| formula | space group | functional | atomic volume [Å3/atom] |
|---|---|---|---|
| ZnSnSe2 | Pna21 | r2SCAN+rVV10 | 26 |
| CsRbSrSi4 | P21 | r2SCAN meta-GGA | 34 |
| Ni3Fe8TeO18 | P3 | r2SCAN+U | 10 |
| Nb2MoO7 | P21/c | r2SCAN+rVV10 | 12 |
| LaScC2 | C2/m | r2SCAN+rVV10 | 18 |
| Y2BiO5 | P1 | r2SCAN+rVV10 | 14 |
| MgSnSe | P3m1 | r2SCAN+rVV10 | 30 |
| CaNiMoO6 | P-1 | r2SCAN+U | 12 |
| Ca3RhBi3 | Cmcm | r2SCAN meta-GGA | 31 |
| ScGa3O6 | P21/m | r2SCAN meta-GGA | 11 |
| NiCoIr2O6 | P2/m | r2SCAN+U | 10 |
| BaCo2GeO6 | C2/m | r2SCAN+U | 13 |